Computed values

optB88-vdW//rev-vdW-DF2 predicts that Si2H6 adsorbed on Rh(111) precovered with 9.9 Si per nm² (1.01 nm² cell) (remark: the same calculation in rev-vdW-DF2 missed its lab check on clean surfaces) has a surface binding energy of the adsorbate, E_b (negative if bound) of -0.46 eV.